DFT results

When a neutral Zr interstitial in Zr3TiWSi3 (space group P-6c2) (32-atom cell) is calculated with r²SCAN (remark: doubtful: a reported test of magnetic order or of stability may not show what is said of it), the max. displacement of host atoms is 2.844 Å. We ran r²SCAN on neutral interstitial N (N_i) in Si2Ti3 (space group P4/mbm) (30 atoms/cell) and found that its max. displacement of host atoms is 0.214 Å.